Calculated properties

With r²SCAN, we obtain for CuAg2VTe4 (P-42m) (remark: doubtful: the cell and its end members may not have kept one structure) an alloy formation enthalpy from the P-43m parent compounds Cu3VTe4 and Ag3VTe4 of -5.788 meV per atom.